Task: estimate the DFT (r2SCAN) result for zirconium diantimonide in I4/mcm (remark: without LO-TO splitting).
Answer: highest optical phonon frequency at Γ 247 cm^-1

Q: What does PET-OMat-S (machine-learned potential) give for CaCd2Ag2 in I4/mmm (remark: without LO-TO splitting)?
A: The highest optical phonon frequency at Γ is 155 cm^-1.